Calculated properties

bare W(110) versus amorphous SiO2 with 4.1 OH per nm², initial uptake of methoxo(methyl)bis(methylcyclopentadienyl)hafnium after the inhibitor trimethoxy(propyl)silane (100 Pa; a layer with a one-molecule gap in each cell wherever it stays), precursor at 10 Pa | transition-state theory on rev-vdW-DF2//r2SCAN+rVV10 (no better than guessing on published processes) (remark: this method missed its lab check on sticking probabilities; first steps on ideal surfaces, not a film's selectivity; one patch of a glass that a learned potential made; the limits are for a further step that takes 1 s or no time; the reference surface relaxed to a lower form; the slab has a lower form; this approach missed its lab check on selectivity) | lower bound on the orders of magnitude by which uptake is faster on W(110) than on SiO2 at 150 °C -5.9 | orders of magnitude by which uptake on W(110) is faster than on SiO2 at 150 °C, upper limit 0.1